Simulation summary

CaPdCuGa2 (I-4m2), (100) surface, 8.5 Å film by r2SCAN-L (remark: doubtful: it includes the strain energy of another functional's geometry) → specific surface energy 0.97 J/m^2
(11-20)-oriented Cu2PdSc4Mg surface (No. 166), 4.7-Å-thick slab by PET-OMAD-S (machine-learned potential) → specific surface energy 1.10 J/m^2
(100)-oriented NiRb2As2 surface (No. 63), 13.5-Å-thick slab by BEEF-vdW (remark: doubtful: it includes the strain energy of another functional's geometry) → specific surface energy 0.32 J/m^2
Cs2ZnSi (Cmcm), (010) surface, 19.4 Å film by GGA-PBEsol → specific surface energy 0.38 J/m^2
(10-10)-oriented Sn2CuCo surface (No. 164), 6.9-Å-thick slab by LDA (remark: doubtful: it includes the strain energy of another functional's geometry) → specific surface energy 1.45 J/m^2
(110)-oriented Hf5Te4 surface (No. 87), 15.0-Å-thick slab by PET-MAD-S 1.6 (machine-learned potential) → specific surface energy 0.54 J/m^2
(101)-oriented Ga10PdSr2 surface (No. 139), 12.9-Å-thick slab by SG4 (remark: doubtful: it includes the strain energy of another functional's geometry) → specific surface energy 0.97 J/m^2
Sc2RuZn2 (I4/mmm), (110) surface, 6.8 Å film by r²SCAN → specific surface energy 1.46 J/m^2
In2Se (P-3m1), (10-10) surface, 10.5 Å film by rMS-RPBEl (remark: doubtful: it includes the strain energy of another functional's geometry) → specific surface energy 0.15 J/m^2
(11-20)-oriented ZnAu4LaMg2 surface (No. 166), 6.8-Å-thick slab by r2SCAN+D3(BJ)-ATM (remark: doubtful: it includes the strain energy of another functional's geometry) → specific surface energy 1.12 J/m^2
(100)-oriented ZnPdTi2 surface (No. 139), 5.8-Å-thick slab by mBEEF (remark: doubtful: it includes the strain energy of another functional's geometry) → specific surface energy 1.66 J/m^2
(10-10)-oriented AlZrMg surface (No. 189), 13.6-Å-thick slab by LDA (remark: doubtful: it includes the strain energy of another functional's geometry) → specific surface energy 1.67 J/m^2
(101)-oriented Al5Y4La surface (No. 123), 10.6-Å-thick slab by HSE03+SOC (remark: doubtful: it includes the strain energy of another functional's geometry) → specific surface energy 1.33 J/m^2
(110)-oriented SnAg5Mg4 surface (No. 123), 4.8-Å-thick slab by r2SCAN+D3(BJ)-ATM → specific surface energy 0.86 J/m^2
(11-20)-oriented Pt2CoRh surface (No. 166), 8.1-Å-thick slab by PET-OMat-S (machine-learned potential) → specific surface energy 2.28 J/m^2
(10-11)-oriented ZnCu6 surface (No. 148), 12.7-Å-thick slab by WC (remark: doubtful: it includes the strain energy of another functional's geometry) → specific surface energy 1.92 J/m^2